GdH2 in #225 by DFT-r2SCAN => energy of formation -0.74 eV/atom; vs experimental value: formation enthalpy -196.2 kJ/mol (single crystal, 298 K)
Cs2MoO4 in Fddd by DFT-HSE06 => theoretical least direct gap 6.16 eV, density 3.96 g/cm³, energy above competing phases -179 meV/atom; vs experimental value: Cs2MoO4 (orthorhombic, Pnma): density 4.36 g/cm³ (ceramic, 298 K, theoretical density from X-ray lattice parameters, powder XRD)